Simulation summary

Crystal  System  Theory  Remark  Result
H3PO4 attack on a Zr(OH)3-OZr(OH)3 cluster representing ZrO2 with Zr–O bond rupture in aqueous medium  4 further explicit waters, etchant at 1 mol/L, a path on which the metal first binds the new group  ωB97M-V/SMD//B3LYP-D4  this method missed its lab check; includes the metal's uptake of water; the metal may hold too few waters; forms with a further bridge, which can be much lower, were left out  ΔG(separated reactants → reactant complex) at 25 °C -123.5 kJ/mol; activation free energy from the separated reactants to the first transition state (Zr–O bond formation) at 25 °C -92.3 kJ/mol; Gibbs energy change at 25 °C from the separated reactants to the first intermediate (bond uncleaved, metal bearing a new group other than water) -134.9 kJ/mol; relative free energy of the bond-intact second intermediate bearing a new non-aqua ligand on the metal (25 °C, sum of isolated reactants set to zero) -102.6 kJ/mol; free energy of the third transition state (Zr-O bond breaking) with respect to the isolated reactants at 25 °C -80.6 kJ/mol; ΔG(separated reactants → product complex) at 25 °C -114.6 kJ/mol
amorphous 10:1:1 indium-gallium-zinc oxide  O atom (of those within 4 Å) whose 1s level changes most at an O vacancy (charge +2)  r2SCAN with a full core hole  such values missed their lab check; a learned potential made the glass; some sites aren't minima in HSE06; some sites include a lasting rearrangement of the glass  mean O K-edge centroid energy for O bonded to 2 In, 1 Ga and 1 Zn (3 sites, 528–548 eV window, 1 eV broadening, calibrated against the experimental ZnO peak) 538.28 eV; normalized first moment of the O K-edge absorption spectrum over 528–548 eV (1 eV broadening, calibrated to the measured ZnO peak, 6-site average for O bound to 3 In) 538.46 eV; mean O K-edge absorption centroid energy of the 8 O atoms bonded to 3 In and 1 Zn (window 528–548 eV, broadening 1 eV, energy scale calibrated to the measured peak of ZnO) 538.04 eV; normalized first moment of the O K-edge absorption spectrum over 528–548 eV (1 eV broadening, calibrated to the measured ZnO peak, 10-site average for O bound to 4 In) 538.12 eV; O K-edge XAS onset shift vs. the same atom without the defect (mean of 33 sites) -0.20 eV; ΔE_onset (O K-edge XAS, same atom with defect minus without, min over 33 sites) -1.14 eV
antimony-doped 2H-WSe2 (P63/mmc) at a doping level of 6.7×10²⁰ atoms/cm³ (2.08% Se-site substitution)  bulk layered crystal, periodic array of neutral dopants, at the undoped r2SCAN+rVV10 lattice, no spin-orbit coupling  TASK on r2SCAN+rVV10 geometries  the same calculation in HSE06 missed its lab check; the sampled k-points may miss some valleys  hole optical mass in the jellium-doped pure host at equal carrier density 0.817 m₀; unscreened free-carrier plasma energy of the dopant-free host under p-type jellium doping to the same carrier concentration 1.06 eV
scission of surface-bound Hf(NH)Cl into surface-bound HfCl and NH on the Hf/N termination of HfN(100)  -  RPBE//rev-vdW-DF2  -  transition-state energy relative to the adsorbed reactant 2.62 eV
low quartz (SiO2)  As–Zr defect pair (As_Si–Zr_Si), charge 0, spin 1/2, about C1 symmetry, nucleus: O with 1 As at 1.72 Å and 1 Zr at 1.98 Å, 1.72 Å from the atom with the most spin  PBEsol on HSE06 geometries  this charge is never the stable one  isotropic hyperfine parameter a for ¹⁷O -8.07 MHz; ¹⁷O anisotropic hfi parameter (A∥ − a)/2 -5.89 MHz; ¹⁷O C_Q -5.92 MHz; local spin population from Voronoi analysis 0.033 electrons
heavily titanium-doped 3C-SiC (F-43m, doping concentration 3.0×10²¹ cm⁻³, 6.25% Si-site substitution)  periodic array of neutral dopants, at the undoped r2SCAN lattice, no spin-orbit coupling  LAK on r2SCAN geometries  the same calculation in HSE06 missed its lab check  theoretical doped-minus-undoped band gap difference using the host-like band edges 0.178 eV
TaCl5 on amorphous HfO2 with fluorine at 6.7 per nm²  coverage 0.84 per nm², intact  rev-vdW-DF2//r2SCAN+rVV10  not checked against measurements; one small patch, and a learned potential made the glass; the surface is metastable, as it has a lower form  E_slab+ads − E_slab − E_ads,free -1.57 eV
a free-standing (101) film of 6 cation layers cut from anatase (I41/amd) TiO2  2×1 cell, bare, doped with 1 Ca for Ti and 1 O vacancy per 39 Å² cell, dopants in the outermost cation layer  LDA on r2SCAN+rVV10 geometries  not checked against measurements  solution energy (taking up rock-salt CaO and giving off rutile TiO2) 0.306 eV per Ca; change in the vacuum level difference across the slab relative to the undoped slab (surface closer to the dopants minus surface farther away) -1.44 eV
cluster of 5 Nb atoms on adsorbate-free Si(100) in the p(2×2) buckled-dimer reconstruction  lowest flat-lying form  r2SCAN+rVV10  an atom lies within the surface; the flat form isn't level  minimum Nb–Nb distance within the cluster 2.60 Å; d_min(Si_surf) 2.44 Å; net Bader charge of the cluster 3.06 e; net spin magnetization of the cluster by Hirshfeld partitioning 1.0 Bohr magnetons; energy to detach the cluster from the support with its shape held frozen (positive if bound) 17.03 eV
a Si dangling bond (backed by two Si and one O) with added Cl near the interface of HfSiO4 on Si(001)  0.6 Å into the Si from interface 2, the lower (001) face of Si against HfSiO4  HISS  one site in one model; the site was built around H, so may be tight; a lower structure may be missing; not checked against measurements  E_b(Cl) at constant q = 0 (vs. free Cl atom, E_b > 0 means bound) 3.69 eV; dissociation energy to release a free Cl atom with the Fermi level at the VBM of Si (positive if bound) 3.21 eV; chlorine binding energy referenced to the free atom for a Fermi level in the middle of the silicon band gap (positive when bound) 3.69 eV; binding energy E_b with respect to a free Cl atom (E_F at the Si CBM, E_b > 0 if bound) 3.69 eV
interstitial O at the interface between SiO2 and Si0.75Ge0.25(110) strained to the Si lattice  8.7 Å into the Si0.75Ge0.25 from interface 1, bonded to 2 Si at charge 0  HSE  one site in one model; shallow levels aren't counted  stable charge state across the Si0.75Ge0.25 band gap 0.00 e
amorphous indium-gallium oxide (1:1 In:Ga)  In atom (bonded to 5 O; to 6 O without the defect; 3.05 Å from the defect) at an O vacancy with one H 3.2 Å away (charge -1; as H on metal; the missing O was bonded to 3 In and 1 Ga; the metals nearest to the vacant site are Ga at 1.7 Å, In at 1.8 Å, In at 2.5 Å, Ga at 3.6 Å and Ga at 3.7 Å)  LAK on r2SCAN geometries  such values missed their lab check, which had only other elements; a learned potential made the glass; metals trap two of the electrons, and in HSE06 such forms are almost never as stable as charge +1  C_Q(¹¹⁵In) -176 MHz